1. rhombohedral CaAlC (calcium aluminum carbide) (space group R$\bar{3}$m): r2SCAN+rVV10 density 2.62 g/cm³, energy above competing phases 94 meV/atom, cohesive energy 4.80 eV/atom, states at Fermi level 0.25 per eV per atom
2. cubic GdIn$_{31}$As$_{32}$ (gadolinium indium arsenide) (space group P$\bar{4}$3m): r2SCAN+rVV10 density 5.60 g/cm³, energy above competing phases 27 meV/atom, cohesive energy 3.26 eV/atom
3. hexagonal HfBeC (hafnium beryllium carbide) (space group P6$_3$/mmc): r2SCAN meta-GGA density 11.04 g/cm³, cohesive energy 6.52 eV/atom, states at Fermi level 0.105 per eV per atom
4. tetragonal HfPt$_5$Bi$_2$ intermetallic (space group I4/mmm): r2SCAN meta-GGA density 15.98 g/cm³, energy above competing phases 183 meV/atom, cohesive energy 5.45 eV/atom, states at Fermi level 0.49 per eV per atom
5. cubic Sc$_6$Ti$_6$Ta$_4$C$_{15}$ (scandium titanium tantalum carbide) (space group Im$\bar{3}$m): r2SCAN meta-GGA density 6.81 g/cm³, energy above competing phases 13 meV/atom, cohesive energy 7.25 eV/atom, states at Fermi level 0.19 per eV per atom
6. rhombohedral Co$_3$Al$_4$ intermetallic (space group R$\bar{3}$m): r2SCAN meta-GGA density 5.32 g/cm³, energy above competing phases 99 meV/atom, cohesive energy 4.47 eV/atom, states at Fermi level 0.66 per eV per atom
7. orthorhombic LuAcS$_3$ (lutetium actinium sulfide) (space group Pnma): r2SCAN+rVV10 density 6.99 g/cm³
8. trigonal Hf$_2$TaW$_3$ intermetallic (space group P$\bar{3}$m1): r2SCAN meta-GGA density 16.98 g/cm³, energy above competing phases 273 meV/atom, cohesive energy 7.30 eV/atom, states at Fermi level 1.12 per eV per atom
9. rhombohedral MgIn$_2$N$_2$ (magnesium indium nitride) (space group R$\bar{3}$m): r2SCAN meta-GGA density 6.45 g/cm³, energy above competing phases 14 meV/atom, cohesive energy 3.56 eV/atom
10. rhombohedral Rb$_2$Hf$_6$N$_9$ (rubidium hafnium nitride) (space group R$\bar{3}$): r2SCAN meta-GGA density 8.69 g/cm³, cohesive energy 6.42 eV/atom, states at Fermi level 0.338 per eV per atom
11. monoclinic Ni$_7$PtGa$_{16}$S$_{32}$ (nickel platinum gallium sulfide) (space group Cm): r2SCAN+rVV10 density 4.18 g/cm³, energy above competing phases 41 meV/atom, cohesive energy 4.05 eV/atom
12. monoclinic Bi$_3$Sb$_2$Br$_5$F$_{10}$ (space group C2/m): r2SCAN+rVV10 density 6.11 g/cm³, energy above competing phases 34 meV/atom, cohesive energy 3.43 eV/atom
13. orthorhombic CsGdF$_4$ (cesium gadolinium fluoride) (space group Cmcm): r2SCAN meta-GGA density 4.37 g/cm³, energy above competing phases 71 meV/atom, cohesive energy 5.24 eV/atom
14. orthorhombic Rb$_2$GeCl$_4$ (space group P2$_1$2$_1$2): r2SCAN+rVV10 density 2.84 g/cm³, energy above competing phases 40 meV/atom, cohesive energy 3.30 eV/atom
15. tetragonal HgCd$_2$SiO$_5$ (space group P4/nmm): r2SCAN meta-GGA density 7.49 g/cm³, energy above competing phases 49 meV/atom, cohesive energy 4.04 eV/atom
16. triclinic La$_3$YSi$_4$O$_{13}$ (space group P$\bar{1}$): r2SCAN meta-GGA density 4.81 g/cm³, energy above competing phases 56 meV/atom, cohesive energy 6.79 eV/atom